DFT results

hydroxylated m-HfO₂(1̄11) (2.3 terminal OH nm⁻², 2.3 bridging OH nm⁻²), reaction O-H* + HfCl4 → O-HfCl3* + HCl (first ligand exchange), 1.31 nm² cell by r2SCAN+rVV10 (remark: other bonds change too) → ΔZPE‡ (transition state minus adsorbed state) -0.09 eV, ZPE correction to the adsorption energy of the unreacted adsorbed state 0.02 eV
(101)-oriented alpha-cristobalite SiO₂ with a silanol number of 4.9 OH/nm2 (all single silanols), reaction In-O-H* + GaMe3 → In-O-GaMe2* + CH4 (next cycle's ligand exchange; following O-H* + InMe3 → O-InMe2* + CH4 and then O-InMe2* + H2O → O-InMe(OH)* + CH4 and then O-InMe(OH)* + H2O → O-In(OH)2* + CH4; the grafted In is bonded to one O and one OH of the surface), 1.63 nm² cell by r2SCAN+rVV10 (remark: the saddle covers only a later part of the step; the starting surface has a lower form) → zero-point correction to the activation barrier (from the start of the path) -0.14 eV, vibrational zero-point contribution to the saddle-point energy relative to the reactants at infinite separation -0.05 eV
bare (110) facet of GaSb, etch step (*Sb)2(*SbH)GaCl → the surface without it + GaCl(g) (GaCl leaving; once the site has reacted with 1 HCl), 1.58 nm² cell by r2SCAN+rVV10 (remark: it's only for a move to another site; the saddle may be that of another motion) → zero-point correction to the activation barrier -0.04 eV
sixfold-coordinated site on GaF₃(011̄2), ligand transfer F* + SiCl2(CH3)2 → Cl* + SiFCl(CH3)2, which hands Cl to a top Ga atom (originally bonded to 6 F), 2.01 nm² cell by r2SCAN+rVV10 (remark: the saddle may be that of another motion) → zero-point energy correction to the activation barrier, relative to the adsorbed state -0.02 eV, difference in zero-point vibrational energy between the transition state and the separated reactants 0.02 eV
bare (0001) surface of α-Al₂O₃, reaction WF5* → WF4* + F* (further dissociation; following WF6 → WF5* + F*; the grafted W is bonded to three O of the surface), 1.37 nm² cell by r2SCAN+rVV10 (remark: the starting surface has a lower form) → zero-point correction to the activation barrier -0.01 eV, change in the calculated reaction energy on including ZPE -0.01 eV
Si₀.₅Ge₀.₅(100)-2×1 with one H saturating the dangling bond of each dimer atom, etch step (*Si)GeH3 → *SiH + GeH2(g) (GeH2 leaving; once the site has reacted with 2 H2), at the Ge that starts bonded to H at 1.53, H at 1.53, H at 1.54 and Si at 2.40 Å, whose 1.53 Å bond breaks, whose 2.40 Å bond breaks, 1.22 nm² cell by r2SCAN+rVV10 (remark: one random arrangement of the alloy; the saddle covers only part of the step) → zero-point correction to the activation barrier -0.08 eV
Ru(10-10) with 4.4 F per nm² on its terrace, etch step *RuF2 + *F → RuF3(g) (the Ru is an adatom, and takes F from the terrace), 0.92 nm² cell by r2SCAN+rVV10 (remark: its electronic state is in doubt; r2SCAN+rVV10's magnetism here may be an artefact) → zero-point correction to the activation barrier -0.01 eV
bare Pt(111), reaction W(CO)5* → W(CO)4* + CO* (further dissociation; following W(CO)6 → W(CO)5* + CO*; the grafted W is bonded to four Pt of the surface), 1.07 nm² cell by r2SCAN+rVV10 (remark: its electronic state is in doubt) → zero-point correction to the activation barrier 0.00 eV, change in the calculated reaction energy on including ZPE 0.02 eV
unpassivated Cu(111) surface, reaction BH3 → BH2* + H* (dissociative adsorption), 0.88 nm² cell by r2SCAN+rVV10 → ΔZPE‡ (transition state minus adsorbed state) -0.09 eV, change in the transition-state energy on including ZPE, versus separated reactants -0.04 eV, ZPE correction to the adsorption energy of the unreacted adsorbed state 0.04 eV, ZPE correction to the reaction energy, separated reactants → product -0.02 eV
H-terminated InN(0001)-(2×2) with N adatoms, reaction NH2(g) + H* → NH3(g) (abstraction by a radical) at a surface N adatom, 1.30 nm² cell by r2SCAN+rVV10 (remark: the surface has already gained unpaired spins) → ΔZPE‡ (transition state minus adsorbed state) -0.12 eV, ZPE correction to the adsorption energy of the unreacted adsorbed state 0.19 eV
hydroxylated rutile SnO₂ (110) surface with terminal and bridging OH densities of 4.7 and 4.7 nm⁻² respectively, reaction O-H* + O-SnMe(NMe2)2* → (O)2SnMe(NMe2)* + HNMe2 (later ligand exchange; following O-H* + SnMe(NMe2)3 → O-SnMe(NMe2)2* + HNMe2; the grafted Sn is bonded to one O and one OH of the surface), 1.29 nm² cell by r2SCAN+rVV10 (remark: sensitive to the slab's thickness) → zero-point correction to the activation barrier 0.00 eV
otherwise H-terminated Ge(001)-(2×1), reaction Sb(CH3)3(g) → Sb(CH3)2* + CH3* (dissociative adsorption) at the two atoms of one dimer (bare Ge and bare Ge), 2.56 nm² cell by r2SCAN+rVV10 → ΔZPE‡ (transition state minus adsorbed state) -0.05 eV, change in the transition-state energy on including ZPE, versus separated reactants 0.01 eV, ZPE correction to the adsorption energy of the unreacted adsorbed state 0.05 eV
GaN(10-10), with one NH2 on each top Ga and one H on each top N, reaction N-GaMe2* + NH2 → N-GaMe(NH2)* + Me (ligand's substitution by a radical; following N-H* + GaMe3 → N-GaMe2* + CH4; the grafted Ga is bonded to one N and one NH2 of the surface), 0.99 nm² cell by r2SCAN+rVV10 → ΔZPE‡ (transition state minus adsorbed state) 0.05 eV, change in the transition-state energy on including ZPE, versus separated reactants 0.11 eV, ZPE correction to the adsorption energy of the unreacted adsorbed state 0.06 eV, zero-point vibrational energy (ZPVE) correction to the reaction energy between separated reactants and separated products 0.02 eV
otherwise H-covered 3C-SiC(001)-2×1, reaction C2H5* → H* + C2H4(g) (β-hydride elimination; the group's β H atom goes to the Si atom that bore the alkyl) at the two atoms of one dimer (Si-C2H5 and Si-H), 1.52 nm² cell by r2SCAN+rVV10 (remark: other bonds change too) → zero-point correction to the activation barrier -0.16 eV, zero-point correction to ΔE_rxn, to the separated products -0.21 eV
Al-adatom (2 × 2) structure of the clean AlN(0001) surface, reaction B(C2H5)3(g) → B(C2H5)2* + C2H5* (dissociative adsorption; B(C2H5)2 goes to the Al adatom and C2H5 to the Al rest atom) at an adatom and the nearest rest atom (bare Al and bare Al), 1.00 nm² cell by r2SCAN+rVV10 → zero-point correction to the barrier height measured from the adsorbed reactants -0.07 eV, vibrational zero-point contribution to the saddle-point energy relative to the reactants at infinite separation -0.11 eV, ZPE correction to the pre-reaction adsorption energy -0.04 eV, ZPE correction to the reaction energy, separated reactants to product -0.06 eV
otherwise clean InAs(110), reaction CH3* + H* → CH4(g) (recombinative desorption) at two top atoms that face each other across a trough (In-CH3 and As-H), 1.57 nm² cell by r2SCAN+rVV10 → zero-point correction to the activation barrier -0.05 eV, zero-point correction to ΔE_rxn, to the separated products 0.06 eV
bare Ta(110), reaction MoCl4* → MoCl3* + Cl* (further dissociation; following MoCl5 → MoCl4* + Cl*; the grafted Mo is bonded to four Ta of the surface), 1.23 nm² cell by r2SCAN+rVV10 (remark: the starting surface has a lower form) → zero-point correction to the activation barrier -0.02 eV
amorphous InGaZnO4 with 6.9 OH per nm², reaction O-H* + Sn(OMe)4 → O-Sn(OMe)3* + MeOH (first ligand exchange), 1.16 nm² cell by r2SCAN+rVV10 (remark: one patch of a glass that a learned potential made) → zero-point correction to the barrier height measured from the adsorbed reactants -0.08 eV, vibrational zero-point contribution to the saddle-point energy relative to the reactants at infinite separation -0.05 eV, ZPE correction to the pre-reaction adsorption energy 0.03 eV, change in zero-point energy from isolated reactants to isolated products 0.00 eV
bare Co(0001), reaction WCl5 → WCl4* + Cl* (dissociative adsorption), 0.84 nm² cell by r2SCAN+rVV10 (remark: its electronic state is in doubt) → ΔZPE‡ (transition state minus adsorbed state) -0.01 eV, ZPE correction to the adsorption energy of the unreacted adsorbed state 0.01 eV, ZPE correction to the reaction energy, separated reactants → product 0.01 eV
adsorbate-free GaAs(111)A in its (2×2) phase, reaction PH2C(CH3)3(g) → PHC(CH3)3* + H* (dissociative adsorption; PHC(CH3)3 goes to the Ga atom and H to the As atom) at two bonded surface atoms (bare Ga and bare As), 1.66 nm² cell by r2SCAN+rVV10 → ΔZPE‡ (transition state minus adsorbed state) -0.12 eV, change in the transition-state energy on including ZPE, versus separated reactants -0.10 eV, ZPE correction to the adsorption energy of the unreacted adsorbed state 0.03 eV, ZPE correction to the reaction energy, separated reactants → product -0.02 eV
Si(001)-(2×1) with no spectator adsorbates around the reaction site, reaction SiHCl2* → SiHCl* + Cl* (decomposition of an adsorbed fragment; the group's Cl moves to a surface Si atom that is three or more bonds from its site, and its Si atom bonds to a surface Si atom that is two bonds from its site) at the two atoms of one dimer (Si-SiHCl2 and Si-H), 2.36 nm² cell by r2SCAN+rVV10 (remark: the reference surface relaxed to a lower form) → zero-point correction to the activation barrier -0.02 eV
clean (110) face of GeO₂ in the tetragonal rutile structure, etch step *Ge + *OH + HCl(g) → *Ge-Cl + H2O(g) (HCl turning OH into H2O; once the site has reacted with 1 HCl), 1.07 nm² cell by r2SCAN+rVV10 (remark: sensitive to the slab's thickness) → ΔZPE‡ (relative to the adsorbed state) -0.05 eV, transition-state ZPVE relative to that of the separated reactants 0.01 eV, zero-point energy correction to the adsorption energy prior to reaction 0.06 eV, zero-point contribution to ΔE_rxn from separated reactants to separated products 0.02 eV
β-Si₃N₄(0001) at a coverage of 6.0 F nm⁻² plus 6.0 NH nm⁻², ligand transfer F* + SiCl(CH3)3 → Cl* + SiF(CH3)3, which hands Cl to a top Si atom (originally bonded to 3 N and 1 F), 1.50 nm² cell by r2SCAN+rVV10 → zero-point energy correction to the activation barrier, relative to the adsorbed state 0.01 eV, difference in zero-point vibrational energy between the transition state and the separated reactants 0.04 eV, ZPE correction to the adsorption energy before reaction 0.03 eV, zero-point vibrational energy correction to the overall reaction energy, separated reactants to separated products -0.01 eV
uncovered MgO(100) surface, reaction TiCl4 → TiCl3* + Cl* (dissociative adsorption), 1.41 nm² cell by r2SCAN+rVV10 (remark: the saddle covers only part of the step) → ΔZPE‡ (transition state minus adsorbed state) -0.02 eV, change in the transition-state energy on including ZPE, versus separated reactants 0.00 eV
InF3(01-12), ligand transfer F* + Zn(CH3)2 → CH3* + ZnF(CH3), which hands CH3 to a top In atom (originally bonded to 6 F), 1.17 nm² cell by r2SCAN+rVV10 (remark: the saddle may be that of another motion) → zero-point energy correction to the activation barrier, relative to the adsorbed state 0.00 eV, difference in zero-point vibrational energy between the transition state and the separated reactants 0.00 eV
otherwise bare AlSb(110), reaction C2H5* + H* → C2H6(g) (recombinative desorption) at two bonded surface atoms (Al-C2H5 and Sb-H), 1.61 nm² cell by r2SCAN+rVV10 → zero-point correction to the activation barrier -0.03 eV, zero-point correction to ΔE_rxn, to the separated products 0.10 eV
5-fold site on the ScF₃(100) surface, ligand transfer F* + GeCl4 → Cl* + GeFCl3, which hands Cl to a top Sc atom (originally bonded to 5 F), 1.62 nm² cell by r2SCAN+rVV10 → zero-point energy correction to the activation barrier, relative to the adsorbed state 0.00 eV, difference in zero-point vibrational energy between the transition state and the separated reactants 0.02 eV, ZPE correction to the adsorption energy before reaction 0.03 eV, zero-point vibrational energy correction to the overall reaction energy, separated reactants to separated products 0.01 eV
(110) face of rutile TiO₂ without adsorbates, etch step SF6(g) → F (on 1 Ti) + SF5 (on 1 O) (SF6 breaking its S-F bond), 1.15 nm² cell by r2SCAN+rVV10 (remark: its electronic state is in doubt; sensitive to the slab's thickness; the saddle may be that of another motion) → zero-point energy correction to the activation barrier, relative to the adsorbed state -0.11 eV, difference in zero-point vibrational energy between the transition state and the separated reactants -0.10 eV
hydroxylated bixbyite Y₂O₃(111) with 3.1 bridging OH/nm², reaction O-H* + WF6 → O-WF5* + HF (first ligand exchange), 1.94 nm² cell by r2SCAN+rVV10 (remark: a more strongly bound state lies off this path; other bonds change too) → ΔZPE‡ (transition state minus adsorbed state) -0.07 eV
OH-covered a-Ta₂O₅ with 4.7 OH nm⁻², reaction O-H* + O-AlMeCl* → (O)2AlCl* + CH4 (later ligand exchange; following O-H* + AlMe2Cl → O-AlMeCl* + CH4; the grafted Al is bonded to one O and two OH of the surface), 1.27 nm² cell by r2SCAN+rVV10 (remark: one patch of a glass that a learned potential made) → zero-point correction to the activation barrier -0.09 eV, zero-point correction to ΔE_rxn, to the separated products -0.03 eV
m-ZrO₂(1̄11) surface hydroxylated with 4.5 bridge-bonded OH per nm², reaction O-H* + Ta(NtBu)(NEt2)3 → O-Ta(NtBu)(NEt2)2* + HNEt2 (first ligand exchange), 1.33 nm² cell by r2SCAN+rVV10 → ΔZPE‡ (transition state minus adsorbed state) -0.02 eV, change in the transition-state energy on including ZPE, versus separated reactants -0.04 eV, ZPE correction to the adsorption energy of the unreacted adsorbed state -0.02 eV, zero-point vibrational energy (ZPVE) correction to the reaction energy between separated reactants and separated products 0.00 eV
bare (110) facet of GaP, etch step (*P)2(*PF)GaF → the surface without it + GaF(g) (GaF leaving; once the site has reacted with 1 F2), 1.25 nm² cell by r2SCAN+rVV10 (remark: a structure isn't fully relaxed; it's only for a move to another site; its electronic state is in doubt; the saddle may be that of another motion) → zero-point correction to the activation barrier -0.07 eV